Calculated properties

Experiment gives Cu3SbSe4 (I-42m) a density of 6 g/cm³ (298 K, pycnometric). When Cu3SbSe4 in #42 is calculated with DFT-r2SCAN, the unit-cell edge length a is 8.005 Å, the b is 8.011 Å, the lattice constant c is 11.30 Å, the ρ_calc is 5.758 g/cc and the average distance from each atom to its closest neighbor is 2.426 Å.
When intermetallic Ti2CoAl5 in #12 is calculated with DFT-HSE06, the bulk modulus B is 123 GPa.
We ran r²SCAN+D3(BJ) on α-SnO in P4/nmm (+2.4% uniaxial strain along [110], other dimensions held) and found that its E_strained − E_unstrained is 5.780 meV/atom and its tension-positive uniaxial stress is 4.406 GPa.
We ran DFT-HSE06 on CsTlIn2ICl3 in #1 (ordered, space group P1, 45% unlike pairs) and found that its relative energy E_rel (reference: Pm ordering) is -14.87 meV/atom.
When Rb2Ag2ZrSe4 in C222 is calculated with DFT-HSE06, the calculated energy band gap is 2.51 eV.
We ran DFT-HSE06 on ordered Hf0.5Zr0.5Sb0.5As0.5 in #187 and found that its DOS near EF (about ±0.4 eV) is 0.230 states/eV per atom.
When NbRuMo4 in Cmmm is calculated with DFT-HSE06, the min. optical phonon freq. at Γ (imag. as negative) is 130.8 cm-1.
We ran DFT (LDA) on Ga4NAs2P in R3m (at 5 GPa) and found that its DOS near EF (about ±0.2 eV) is 0.062 states/eV per atom.
We ran DFT-HSE06 on intermetallic ScTa5 in #8 (pressure: 1 GPa) and found that its calculated energy band gap is 0.00 eV.
We ran AM05 on LaTiAl2O6 in P4/mmm and found that its DOS near EF (about ±0.2 eV) is 0.280 states/eV per atom, its spin polarisation near the Fermi level is 99.61 % and its largest on-site spin moment is 1.039 Bohr magnetons.
When Pd2Si5GeP4 in P1 is calculated with PBEsol0, the calculated direct band gap is 1.805 eV.
We ran DFT-HSE06 on NiSbSe4 in C2/m (at 2 GPa) and found that its calculated energy band gap is 0.00 eV.
When intermetallic PuNi5 in #191 (ε_biax = +0.5% in the (0001) plane) is calculated with DFT-HSE06, the DOS near EF (about ±0.2 eV) is 0.432 states/eV per atom, the spin polarisation near the Fermi level is 60.91 % and the largest on-site spin moment is 4.325 Bohr magnetons.
When AgSbS16F6 in C2/c (at 1.5 GPa) is calculated with DD-r²SCANH, the calculated direct band gap is 4.219 eV.
We ran LDA (VWN) on In2AlAs2Sb in #164 (at the lattice parameters of In2AlP2Sb) and found that its calculated energy band gap is 0.00 eV.
When IrSF in #156 is calculated with r²SCAN+D3(BJ), the c13 is 31.98 GPa, the c33 is 44.82 GPa, the c44 is 22.78 GPa and the Hill-averaged Poisson ratio is 0.246.
When Sc4Sb2Se9 in #8 is calculated with PET-OMAD-S+D3(BJ) (machine-learned potential), the modulus of rigidity (Hill average) is 28.98 GPa, the modulus of elasticity (Hill average) is 71.94 GPa and the Hill-averaged Poisson ratio is 0.241.
When C6H6BrN in #11 (pressure: 6 GPa) is calculated with r²SCAN+D3(BJ) (remark: doubtful), the direction-averaged hole mass mh (harmonic mean) is 2.580 m_e.
We ran DFT-r2SCAN on intermetallic VTaFe4 in #216 and found that its ρ_calc is 9.713 g/cc, its average distance from each atom to its closest neighbor is 2.528 Å, its unit-cell edge length a is 6.777 Å and its mean bond length between the Ta site and its 16 nearest neighbours is 2.842 Å.
When lutetium iron oxide (Lu3FeO6) in #36 is calculated with DFT-r2SCAN, the ρ_calc is 8.902 g/cc, the average distance from each atom to its closest neighbor is 2.030 Å, the unit-cell edge length a is 8.685 Å, the b is 10.86 Å, the lattice constant c is 5.354 Å and the mean bond length between the Lu site and its 7 nearest neighbours is 2.303 Å.
We ran mBEEF on SrCaMgPAs in Cmc21 (+3.6% biaxial strain in the (100) plane) and found that its volume is 27.7 Å^3/atom.
When ordered InP0.5As0.25Sb0.25 in #156 is calculated with DFT-r2SCAN, the ΔEf is -0.29 eV/atom.
We ran BEEF-vdW on radium palladium chloride (RaPdCl6) in #166 and found that its c13 is 13.80 GPa, its c33 is 56.93 GPa, its c44 is 10.48 GPa, its Hill-averaged Poisson ratio is 0.308, its vL (polycrystal) is 2.608 km s⁻¹ and its polycrystalline shear wave velocity is 1.373 km s⁻¹.
When Ga2Al4P5As in P3m1 (-4.5% biaxial strain in the (0001) plane) is calculated with DD-RSH-CAM, the calculated energy band gap is 1.39 eV.